Calculated properties

Crystal; Symmetry; Case; Theory; Remark; Result
HfFe2Ge; Fm-3m; -; MACE-MPA-0 (machine-learned potential); -; formation energy -0.3 eV/atom
AgCu7; Cmmm, no. 65; Au_Ag center, 1 in every 4 substituted; HSE06 hybrid DFT; doubtful: it includes the strain energy of another functional's geometry; substitution energy E_sub -0.5 eV
FePt3Ni2; P-1; -; GGA-PBEsol; -; calculated band-gap energy 0.0 eV
IrPTe; P213, no. 198; (001) surface plane, t_film = 15.1 Å; TPSS; doubtful: it includes the strain energy of another functional's geometry; surface energy σ 1.2 J/m^2
Nb5Mo4; I4/mmm; -; SevenNet-l3i5 (machine-learned potential); -; V/N 17 Å³ per atom
V3Cr5; P4/mmm, no. 123; (110) surface plane, t_film = 8.1 Å; HISS; -; workfunction 4.9 eV
Rb2NaCrF6; Fm-3m; (110) surface, 5.9 Å film; r2SCAN meta-GGA; -; E_vac − E_VBM 5.2 eV
PuBr3-type neodymium tribromide; -; -; HSE03; -; largest on-site spin moment 2.846 Bohr magnetons
HfTaTi2Se8; C2/m, no. 12; -; rev-vdW-DF2; -; V/N 22 Å³ per atom
Ba4Pt8AsP3; C222; -; r2SCAN meta-GGA; -; V/N 27 Å³ per atom
Zr6Ti12O; R-3m; -; HISS; -; calculated band-gap energy 0.0 eV
NbFeIrAl; F-43m, no. 216; (110) surface plane, t_film = 4.3 Å; HSE06 hybrid DFT; -; calculated band-gap energy 0.0 eV
OsOCl2; Immm; -; rev-vdW-DF2; -; calculated band-gap energy 0.0 eV
CdZn7S6Se2; P3m1; -; r2SCANh; -; "calculated largest energy gap near the Fermi level 2.556 eV; calculated gap between the highest occupied and lowest unoccupied levels 2.556 eV"
BaSr2Zn; P4mm, no. 99; -; vdW-DF-cx; -; N(E) within ~0.2 eV of EF 0.834 states/eV per atom
Sc4FeCoSi2Ge2; Cm; -; r2SCAN meta-GGA; -; "polycrystalline shear wave velocity 4.010 km/s; Debye temperature ΘD from the average sound velocity 520.4 K"